DFT results

Formula	Case	Functional	Remark	Transition level above valence band of amorphous Si3N4 (0/-2) [eV]
substitutional As at a Si dangling-bond site back-bonded to three N atoms near the SiO2/Si3N4 interface	a-Si3N4 side of interface 1, d = 2.0 Å	HSE	one site in one model; the glass itself may hold the carrier; the defect moves or rebonds away from this site; this method missed its lab check	3.85